CsZnAs₃O₆ (R3) was studied in DFT (LDA) (remark: doubtful: it includes the strain energy of another functional's geometry), where its enthalpy of formation equals -1.49 eV/atom.

ScGa₃O₆ (Cm) was studied in DFT (PBEsol) (remark: doubtful), where its hole conductivity effective mass (directional harmonic mean) equals 4.133 m₀.

RhCoPtAl3 (P4mm) was studied in PET-OMat-S (machine-learned potential), where its Voigt–Reuss–Hill shear modulus equals 57.25 GPa, its polycrystalline Young's modulus (Hill) equals 155.1 GPa, its elastic modulus C11 equals 203.1 GPa, its elastic modulus C12 equals 160.1 GPa, its elastic modulus C13 equals 163.7 GPa and its elastic modulus C33 equals 225.9 GPa.

Within PET-OMat-S (machine-learned potential), ScInN₂ (R-3m) is found to have a bulk modulus of 176 GPa.